| Crystal | System | Functional | Remark | Molecular adsorption energy (negative if bound) [eV] |
|---|---|---|---|---|
| amorphous HfO2 with 6.7×10¹⁴ OH/cm² | trichloro(cyclopentadienyl)hafnium adsorbed on a full inhibitor layer of aniline (bound by aniline + OH* → C6H6N* + H2O; 4.2 per nm²), less one molecule per cell,, surface cell area 1.19 nm² | HSE06-D3(BJ)//r2SCAN+rVV10 | not checked against measurements; one patch of a glass that a learned potential made | -0.93 |
| clean (100) surface of TiN | TiBr4 adsorbed, surface cell area 1.16 nm² | optB88-vdW//r2SCAN+rVV10 | not checked against measurements | -3.95 |
| clean Ru(0001) surface | bis(cyclopentadienyl)dimethylhafnium adsorbed on a full inhibitor layer of trimethoxy(propyl)silane (bound by Si(nPr)(OMe)3 → SiC6H15O3* + ½ H2; 1.9 per nm²), surface cell area 1.57 nm² | r2SCAN+rVV10 | not checked against measurements | -0.69 |